Simulation summary

| formula | space group | case | functional | surface energy [J/m²] |
|---|---|---|---|---|
| HfSe3 | P21/m | (001) surface | r2SCAN+rVV10 | 0.17 |
| NbMo4Si3 | #140 | (321) facet | r2SCAN meta-GGA | 2.46 |
| Ag6ZnGa | #123 | (001) facet | r2SCAN meta-GGA | 0.96 |
| 3R-AgScO2 | - | (01-12) facet | r2SCAN meta-GGA | 0.85 |
| Nb5Si3B | P63/mcm | (21-30) surface | DFT (PBEsol) | 2.67 |
| NiSi2 | Fm-3m | (331) surface, no spin | r2SCAN meta-GGA | 1.24 |
| BS | R3m | (11-20) surface | r2SCAN+rVV10 | 1.41 |
| NbMnB3 | #63 | (010) facet, spin-unpolarized | r2SCAN meta-GGA | 2.73 |